DFT-r2SCAN gives an O atom (bonded to 2 Ga and 1 Zn; 3.01 Å from the defect) at an O vacancy holding two H (charge +2; as one H on metal and a hydroxyl; the missing O was bonded to 2 In, 1 Ga and 1 Zn; nearest metals Ga at 1.7 Å, In at 2.2 Å, Zn at 2.6 Å, In at 2.7 Å and Ga at 3.7 Å) in a-InGaZnO (In:Ga:Zn = 1:3:2) (remark: not checked against measurements; a learned potential made the glass; without the cell's charged background, about 0.2 eV higher per unit of positive charge; with the core hole its sign may differ) an initial-state O 1s core-level binding energy shift relative to the O average in the defect-free film of 0.39 eV and an O 1s binding energy shift without final-state effects, relative to the same atom in the absence of the defect of 0.25 eV. DFT-r2SCAN predicts that an O atom (bonded to 2 Ga and 1 Zn; 3.05 Å from the defect) at an O vacancy (charge 0; the missing O was bonded to 1 In, 1 Ga and 1 Zn; nearest metals Zn at 1.7 Å, In at 1.7 Å, Ga at 2.8 Å, In at 3.1 Å and Ga at 3.3 Å) in amorphous InGaZnO4 of low density (5.24 g/cm³) (remark: not checked against measurements; a learned potential made the glass; with the core hole its sign may differ) has an initial-state O 1s core-level binding energy shift relative to the O average in the defect-free film of 0.60 eV and an O 1s binding energy shift without final-state effects, relative to the same atom in the absence of the defect of 0.19 eV. DFT-r2SCAN predicts that an O atom (bonded to 3 In and 1 Zn; 3.43 Å from the defect) at interstitial H (charge +1; as a hydroxyl; nearest metals In at 2.5 Å, In at 2.6 Å, In at 2.8 Å, Ga at 3.1 Å and In at 3.1 Å) in a-InGaZnO (In:Ga:Zn = 4:1:1) (remark: not checked against measurements; a learned potential made the glass; without the cell's charged background, about 0.2 eV higher per unit of positive charge; with the core hole its sign may differ) has an initial-state O 1s core-level binding energy shift relative to the O average in the defect-free film of 0.06 eV and an O 1s binding energy shift without final-state effects, relative to the same atom in the absence of the defect of 0.14 eV. DFT-r2SCAN gives an O atom (bonded to 1 In, 2 Ga and 1 Zn; 2.88 Å from the defect) at an O vacancy holding one H (charge -1; as H on metal; the missing O was bonded to 1 In, 1 Ga and 1 Zn; nearest metals Ga at 1.8 Å, Zn at 2.1 Å, In at 2.7 Å, In at 3.0 Å and Zn at 3.0 Å) in a-InGaZnO (In:Ga:Zn = 5:1:6) (remark: not checked against measurements; a learned potential made the glass; it may ionize in a larger cell; metals trap two of the electrons, and in HSE06 such forms are almost never as stable as charge +1; includes a lasting rearrangement of the glass; without the cell's charged background, about 0.2 eV higher per unit of positive charge; with the core hole its sign may differ) an initial-state O 1s core-level binding energy shift relative to the O average in the defect-free film of 0.97 eV and an O 1s binding energy shift without final-state effects, relative to the same atom in the absence of the defect of 0.17 eV.